Calculations on a neutral Mg monovacancy in orthorhombic MgZnGeO$_{4}$ [I2$_{1}$2$_{1}$2$_{1}$, No. 24] (28-atom supercell) with DFT-PBE yield a total spin moment m$_{s}$ of the cell of 2 μB and a max. atomic spin moment m$_{s}$ of 0.280 μB. With DFT-PBEsol, we obtain for a vanadium-on-Si substitution (site 2 of 2) in monoclinic ordered Hf$_{0.5}$Zr$_{0.5}$SiO$_{4}$ [Cm, No. 8] (with 12.5% vanadium) a total spin moment m$_{s}$ of the cell of 1 μB and a max. atomic spin moment m$_{s}$ of 0.662 μB. Calculations on a Bi-on-S substitution (site 2 of 2) in trigonal Mg$_{3}$S$_{2}$Se [P3m1, No. 156] (1/8 substitution) with PBE+D3(BJ) (remark: doubtful: the moment doesn't fit the electron count, so bands are partly filled on this k-mesh) yield a total spin moment m$_{s}$ of the cell of 0.777 μB and a max. atomic spin moment m$_{s}$ of 0.190 μB. Calculations on a vanadium-on-Ti substitution in trigonal SnTiS$_{4}$ [P-3m1, No. 164] (1/4 substitution) with r²SCAN+rVV10 (remark: doubtful) yield a total spin moment m$_{s}$ of the cell of 1 μB. With rVV10, we obtain for a Cr-on-Sn substitution in trigonal TiSnSe$_{4}$ [P3m1, No. 156] (1/4 substitution) (remark: doubtful: the moment doesn't fit the electron count, so bands are partly filled on this k-mesh) a total spin moment m$_{s}$ of the cell of 2.535 μB and a max. atomic spin moment m$_{s}$ of 2.577 μB. With DFT-PBEsol, we obtain for a neutral Ca monovacancy in tetragonal Li$_{2}$CaSiO$_{4}$ [I-42m, No. 121] (32-atom supercell) a total spin moment m$_{s}$ of the cell of 2 μB and a max. atomic spin moment m$_{s}$ of 0.194 μB. Calculations on a Fe-on-Cu substitution in monoclinic Li$_{2}$CuO$_{2}$ [C2/m, No. 12] (1/5 substitution) with DFT (LDA) yield a total spin moment m$_{s}$ of the cell of 2.498 μB and a max. atomic spin moment m$_{s}$ of 2.353 μB. Calculations on a neutral Br monovacancy in trigonal GeBrI [P3m1, No. 156] (27-atom supercell) with rev-vdW-DF2 (remark: doubtful: the moment doesn't fit the electron count, so bands are partly filled on this k-mesh) yield a total spin moment m$_{s}$ of the cell of 0.750 μB and a max. atomic spin moment m$_{s}$ of 0.075 μB. With PBE+U, we obtain for an O-on-F substitution (1-fold site) in a sheet of VF$_{4}$ (with 12.5% oxygen) a total spin moment m$_{s}$ of the cell of 0.999 μB and a max. atomic spin moment m$_{s}$ of 0.981 μB. Calculations on orthorhombic Cd$_{4}$Zn$_{4}$SbSe$_{5}$Te$_{2}$ [Pmm2, No. 25] (dopants on mutually distant sites) with r²SCAN+D3(BJ) (remark: doubtful) yield a total spin moment m$_{s}$ of the cell of 0.250 μB and a max. atomic spin moment m$_{s}$ of 0.028 μB. With DFT-PBE, we obtain for a neutral O vacancy (site 1 of 2) in Cu4O3 [I41/amd] (28-atom cell) (remark: doubtful) a total spin moment m$_{s}$ of the cell of 2.839 μB. Calculations on a F-on-O substitution in tetragonal CsAuO [I4/mmm, No. 139] (with 8.33% fluorine) with DFT-PBEsol yield a total spin moment m$_{s}$ of the cell of 1 μB and a max. atomic spin moment m$_{s}$ of 0.136 μB.